Simulation summary

Task: estimate the PBEsol ΔSCF on r²SCAN geometries result for Mo on W's site next to P on Se's site in 2H-WSe2 in P63/mmc (2H polytype, at the measured lattice, charge -1, atom: Se with 1 Mo at 2.52 Å and 2 W at 2.52 Å, 2.5 Å from the defect) (remark: such values missed their lab check, which had only other elements).
Answer: core-level Se 3d binding-energy shift (relative to the perfect crystal) -0.46 eV

Q: What does r²SCAN ΔSCF give for the (Se$_{\mathrm{As}}$ + Sn$_{\mathrm{Ga}}$) complex in GaAs (gallium arsenide) (charge 0, atom: Se with 3 Ga at 2.46 Å and 1 Sn at 3.17 Å, part of the defect) (remark: such values missed their lab check, which had only other elements; one k-point can split like atoms by about 0.3 eV)?
A: The core-level Se 3d binding-energy shift (relative to Se on As's site at charge +1) is -1.19 eV, the initial-state part of the Se 3d shift (relative to Se on As's site at charge +1) is -1.16 eV and the final-state (screening) part of the Se 3d shift (relative to Se on As's site at charge +1) is -0.03 eV.